First-principles data

According to r²SCAN on r²SCAN+rVV10 geometries, a surface W atom (bonded to O and 10 W, and to N of the adsorbate; 1.0 Å below the adsorbate-free surface's top heavy atom; one of 2 alike) beside the adsorbed product of the step Ti(NMe2)4 → Ti(NMe2)3* + NMe2* on W(110), with half a layer of O in threefold hollows (2×1) (coverage 0.88 per nm²) (remark: the product may have lower forms) has a ground-state partial charge on W from Bader analysis of 0.49 e and a QTAIM charge of W in the presence of the core hole, including the hole's charge of -0.07 e.